{"formula": "CH3OH(ads) → CH2OH(ads) + H(ads) on Mo(110) at a CO precoverage of 7.1 nm⁻²", "case": "1.12 nm² cell", "xc": "RPBE//rev-vdW-DF2", "remark": "any barrier to entering the layer is left out", "energy of the transition state relative to the gas-phase reactant [eV]": 0.69}